| Crystal | Symmetry | Method | Remark | Result |
|---|---|---|---|---|
| triclinic Sb<sub>9</sub>Se<sub>4</sub>S<sub>2</sub> | P-1 | DFT-PBEsol | - | density of states within about 0.4 eV of the Fermi level 0.366 states/eV per atom |
| Pt4Zn3Al | I4/mmm | hybrid DFT (HSE06) | without LO-TO splitting | highest zone-center phonon 305 cm⁻¹ |
| cubic Sr<sub>2</sub>GePtO<sub>6</sub> | Fm-3m | DFT-PBEsol | - | volume 11.8 Å³ per atom |
| trigonal cobalt palladium germanide (Co<sub>3</sub>Pd<sub>2</sub>Ge<sub>3</sub>) | P3m1 | MACE-MPA-0 (machine-learned potential) | - | elastic constant C44 36.39 GPa; Poisson's ratio (Hill average) 0.377; longitudinal speed of sound in a polycrystal 4.289 km/s; transverse speed of sound in a polycrystal 1.903 km/s; elastic Debye temperature 267.3 K |